Computed values

gas-phase dissociative ionization e⁻ + TiCpBr2 → TiBr2 + Cp⁺ + 2 e⁻ / r2SCAN-D4//ωB97X-D3(BJ) (remark: not checked against measurements) / thermodynamic threshold (T = 0 K) 12.22 eV
dissociative electron ionisation of isolated AlCl(OSiH3) (products: AlCl, rearranged SiH3O⁺, 2 e⁻) / CCSD(T)//ωB97X-D3(BJ) (remark: not checked against measurements) / thermodynamic threshold (T = 0 K) 9.89 eV
dissociative attachment process e + OsOF2 → F + OsOF⁻ in the gas phase / r2SCAN-D4//ωB97X-D3(BJ) (remark: not checked against measurements) / thermodynamic threshold (T = 0 K) 2.38 eV
the gas-phase dissociative electron attachment e⁻ + SiFI3 → SiFI2⁻ + I / ωB97M-V//ωB97X-D3(BJ) (remark: not checked against measurements) / thermodynamic threshold (T = 0 K) -0.26 eV
the gas-phase dissociative ionization e⁻ + PCl2 → PCl + Cl⁺ + 2 e⁻ / B2GP-PLYP-D3(BJ)//ωB97X-D3(BJ) (remark: not checked against measurements) / thermodynamic threshold (T = 0 K) 16.12 eV
gas-phase dissociative electron attachment e⁻ + Mo(NtBu)2H → Mo(NtBu)H + NtBu⁻ / r2SCAN-D4//ωB97X-D3(BJ) (remark: not checked against measurements; the double hybrid and the other functionals disagree) / thermodynamic threshold (T = 0 K) 4.48 eV
the gas-phase dissociative electron attachment e⁻ + Ti(OH) → Ti⁻ + OH / PBE0-D3(BJ)//ωB97X-D3(BJ) (remark: not checked against measurements; a ground state's spin is unsure) / thermodynamic threshold (T = 0 K) 4.31 eV
gas-phase dissociative electron attachment e⁻ + Mo(tBu)F5 → Mo(tBu)F4⁻ + F / PBE0-D3(BJ)//ωB97X-D3(BJ) (remark: not checked against measurements) / thermodynamic threshold (T = 0 K) 0.62 eV
the gas-phase dissociative ionization e⁻ + ZrOF → ZrF + O⁺ + 2 e⁻ / CCSD(T)//ωB97X-D3(BJ) (remark: not checked against measurements; a ground state's spin is unsure) / thermodynamic threshold (T = 0 K) 21.16 eV
gas-phase dissociative electron attachment e⁻ + SiMe3(CH2tBu) → SiMe3 + CH2tBu⁻ / ωB97M-V//ωB97X-D3(BJ) (remark: not checked against measurements) / thermodynamic threshold (T = 0 K) 3.74 eV
the gas-phase ion-pair formation e⁻ + GaEtCl → GaCl⁻ + C2H5⁺ + e⁻ / ωB97M-V//ωB97X-D3(BJ) (remark: not checked against measurements) / thermodynamic threshold (T = 0 K) 8.47 eV
SnH(g) + e⁻ → Sn(g) + H⁻(g) / ωB97M-V//ωB97X-D3(BJ) (remark: not checked against measurements; an atom's spin-orbit lowering may be too small) / thermodynamic threshold (T = 0 K) 1.79 eV